Calculated properties

Compound; Space group; System; Functional; Remark; Result
bare InAs(110) surface; -; "reaction AsH2C(CH3)3(g) → AsHC(CH3)3* + H* (dissociative adsorption; AsHC(CH3)3 goes to the In atom and H to the As atom) at two bonded surface atoms (bare In and bare As), 1.57 nm² cell"; transition-state theory on ωB97M-V//r2SCAN+rVV10; r2SCAN+rVV10 missed its lab check on barriers; "log10 of the rate constant of crossing the barrier in s⁻¹ (from the adsorbed state, 400 °C) 1.4; log10 of the rate constant of crossing the barrier in s⁻¹ (from the adsorbed state, 550 °C) 3.5; log10 of the rate constant of crossing the barrier in s⁻¹ (from the adsorbed state, 700 °C) 5.0"
alpha-Al2O3; R-3c; As on O's site; r²SCAN; -; "Bader charge of the As atom (defect charge +4) 1.09 e; Bader charge of the As atom (defect charge +3) 0.44 e"
Zn on Hf's site near the interface of amorphous HfO2 on amorphous InGa3Zn2O8; -; 0.9 Å into the amorphous HfO2 from interface 2, at a site bonded to 6 O; HISS; "one site in one model; involves a charge at which the stack's own anions bond to each other; the same calculation in HSE06 missed its lab check"; effective correlation energy U (charge -1) -0.91 eV
slab of Al0.25Ga0.75N with SiO2-covered polar faces; -; "N atom (bonded to 1 Al at 1.83 Å and 3 Ga at 1.96 to 2.06 Å; 2.8 Å from the defect's centre; 1.2 Å into the Al0.25Ga0.75N from the interface at the metal face (0001) of Al0.25Ga0.75N) at a Ga dangling bond (backed by three N) with added F (charge 0; 0.2 Å into the Al0.25Ga0.75N from the interface at the metal face (0001) of Al0.25Ga0.75N) in a stack"; PBEsol ΔSCF on HSE06 geometries; "atoms' shifts narrowly missed their lab check; one small model of the interface"; "core-level N 1s binding-energy shift (relative to the same atom without the defect) 0.37 eV; initial-state part of the N 1s shift (relative to the same atom without the defect) 0.46 eV; final-state (screening) part of the N 1s shift (relative to the same atom without the defect) -0.09 eV"
TiN(100) slab, bare before N was replaced by 3 Cl at 2.8 per nm²; -; recoil ejection of TiCl from the surface, kick along the outward normal to the group TiCl as a whole with ligands that it shared with its neighbours, which has 1 Ti-N, 3 Ti-Cl and 1 Cl-Ti bonds to the surface and whose Ti lies 0.48 Å below the highest atom, 0.71 nm² cell at 0 K; r²SCAN; not checked against measurements; frozen-atom removal energy (to take neutral TiCl far away with every atom frozen) 7.78 eV
molybdenum; Im-3m; decohesion at a (100) layer of silicon atoms substituting for molybdenum, 2.52 Si per nm² or 1 per 4 primitive cells of the plane, neutral cell, cut between atomic planes 1.58 Å apart; r2SCAN+rVV10 on r2SCAN geometries; "not checked against measurements; r2SCAN probably overstates the clean faces' magnetism"; relaxed work of separation (both faces together) 6.93 J/m²
non-crystalline In–Ga–Zn oxide with [In]:[Ga]:[Zn] = 4:1:1; -; "O atom (of a hydroxyl; neighbours In at 2.20 Å (which has 6 O), In at 2.32 Å (6 O); H at 0.980 Å; 0.98 Å from the defect) at interstitial H (charge -1; as a hydroxyl; nearest metals In at 2.5 Å, In at 2.7 Å, In at 2.8 Å, In at 3.2 Å and In at 3.3 Å)"; r²SCAN; "such values missed their lab check; a learned potential made the glass; metals trap two of the electrons, and in HSE06 such forms are almost never as stable as charge +1; includes a lasting rearrangement of the glass"; "quadrupole coupling C_Q of ¹⁷O 6.22 MHz; field-gradient asymmetry η 0.62"
O2-based thermal ALD of iridium from [Ir(η⁵-C5H5)(1,5-COD)] on Ir(111); -; doses: 10 Pa for 2 s then 100 Pa for 10 s, with 5 s purges, cod: 1,5-cyclooctadiene; a mean-field microkinetic model on rev-vdW-DF2 (worse than guessing on published processes); "this model missed its lab check; the model has no sink for the precursor's carbon, so any that stays limits growth; no growth of Ir, with solid C favoured; that may be false, as this functional puts deposition too far uphill"; "net Ir growth per cycle (100 °C) 0.00 atoms/nm²; net Ir growth per cycle (200 °C) 0.00 atoms/nm²; net Ir growth per cycle (300 °C) -0.032 atoms/nm²"
step Ru(acac)3* → Ru(CH3C(O)CHC(CH2)O)(acac)2* + H* on the (0001) face of ruthenium precovered by 5.7 NH adsorbates per nm²; -; 1.59 nm² cell, acac: acetylacetonate; harmonic transition-state theory on rev-vdW-DF2; "this method missed its lab check on clean surfaces' barriers; any barrier to entering the layer is left out; may be too fast, as any rise to the separated fragments isn't counted"; log10 of the reaction probability per collision from the gas (300 °C, if the layer doesn't block it) 0.0
monoclinic zirconium(IV) oxide; P2_1/c; pair made of Ge at the Zr position and Nb at the Zr position, in its lowest form at each charge; HSE; "the supercell may bias an open shell's anisotropy; its two charges lie on unlike sites or axes; not checked against measurements"; "transition level above the valence band top at a hydrostatic volume change of -1.5% (-1/-2) 4.260 eV; transition level above the valence band top at a hydrostatic volume change of +1.5% (-1/-2) 4.157 eV; transition level above the valence band top at -2% biaxial strain in the (001) plane (-1/-2) 4.464 eV; transition level above the valence band top at +2% biaxial strain in the (001) plane (-1/-2) 4.004 eV; transition level above the valence band top at -1% strain under uniaxial stress along [100] (-1/-2) 4.275 eV; transition level above the valence band top at +1% strain under uniaxial stress along [100] (-1/-2) 4.125 eV"
reaction Ni(tmeda)Cl2* → Ni(CH3N(CH3)CH2CHN(CH3)CH3)Cl2* + H* on Al/Ni-terminated NiAl(110) precovered with 7.3 CH3 per nm²; -; 1.64 nm² cell, tmeda: tetramethylethylenediamine; optB88-vdW//rev-vdW-DF2; the same calculation in rev-vdW-DF2 missed its lab check on clean surfaces' barriers; "activation barrier from the adsorbed reactant 2.93 eV; energy of the transition state relative to the gas-phase reactant 1.64 eV; energy of the transition state less that on the clean surface, both relative to the gas 1.12 eV"
disilicon dinitride oxide; -; N PKA, sinoite structure, axes c < b < a, bonded to 3 Si, 200-atom cell at 0 K, kicked along [-0.17 1 -0.64], 54° from pointing at a bonded neighbour, on a line that passes 1.4 Å from the Si atom 1.0 Å ahead, one trajectory after a recoil of 17.2 eV; r2SCAN molecular dynamics; -; "kinetic energy of the struck atom (at 2.92 fs) 14.44 eV; kinetic energy of the struck atom (at 3.66 fs) 13.30 eV; kinetic energy of the struck atom (at 5.18 fs) 11.01 eV; kinetic energy of the struck atom (at 7.68 fs) 8.05 eV; kinetic energy of the struck atom (at 11.63 fs) 4.76 eV; kinetic energy of the struck atom (at 18.15 fs) 2.21 eV"
self-trapped holes (a peroxide at charge +2) in amorphous In-Ga-Zn oxide (In:Ga:Zn = 1:1:2); -; Fermi level at the conduction band minimum, against the perfect film; r²SCAN; "a learned potential made the glass; not checked against measurements, and a related check on crystals missed"; standard deviation over sites at the top of the valence band of the formation energy (charge +2) 0.21 eV
wurtzite aluminium nitride; P6_3mc; pair made of Sc at the Al position and Zr at the Al position, charge 0, spin 1/2, about C1 symmetry, nucleus: Zr with 4 N at 2.04 to 2.12 Å, part of the defect and with the most spin; PBEsol on HSE06 geometries; -; net spin on the atom (in its Voronoi cell) 0.295 electrons
cubic gallium monophosphide; -; pair made of Mg at the Ga position and a H interstitial defect, charge -1, spin 1/2, about Cs symmetry, nucleus: Ga with 4 P at 2.32 to 2.37 Å, 7.76 Å from the atom with the most spin; DD-PBE0 on HSE06 geometries; "this charge is never the stable one; the isotropic part lacks core polarization"; "isotropic ⁶⁹Ga hyperfine coupling a 136 MHz; axial ⁶⁹Ga hyperfine coupling b (A∥ = a + 2b) 3.82 MHz"
LaF3(0001) surface; -; ligand transfer F* + BCl3 → Cl* + BFCl2, which hands Cl to a top La atom (originally bonded to 9 F), 1.33 nm² cell; RPBE//r2SCAN+rVV10; "r2SCAN+rVV10 missed its lab check on barriers; a more strongly bound state lies off this path"; overall barrier (largest rise from any state to a later one, desorption included) 0.34 eV